crystal & space group & case & functional & net magnetic moment [μB per atom] \\
\hline
cubic SrCaMn$_2$O$_6$ (strontium calcium manganese oxide) & #225 & on the lattice of SrCaTi2O6 & DFT-PBE & 0.61 \\
trigonal Na$_6$TiCr$_2$F$_{18}$ (sodium titanium chromium fluoride) & #150 & - & PBE+U & 0.15 \\